DFT results

NiAs-type SnCu, (10-10)-plane biaxial strain: -1.2%
functional: r²SCAN
mean density of states in a window of roughly ±0.2 eV centred on E<sub>F</sub>: 0.313 states/eV per atom
mean magnitude of the group velocity on the Fermi surface: 11.94 10⁵ m/s
strain energy: 1.908 meV per atom
avg. in-plane stress (+ = tension): -1.559 GPa